Computed values

orthorhombic InCa2PN4 (Pmn2_1) was studied in EV93, where its average electronic part of the relative permittivity equals 5.322 and its static refractive index n(0) averaged over directions equals 2.307.
Within EV93, monoclinic Cd2SnCs2Te4 (C2/m) is found to have an average electronic part of the relative permittivity of 7.081 and a static refractive index n(0) averaged over directions of 2.661.
Within r2SCAN, Tl2ZrCl4I2 (C2/m) is found to have an average electronic part of the relative permittivity of 4.165 and a static refractive index n(0) averaged over directions of 2.041.
Within PBEsol, tetragonal SnAg2BeS4 (I-4) (remark: doubtful) is found to have an average electronic part of the relative permittivity of 8.404 and a static refractive index n(0) averaged over directions of 2.899.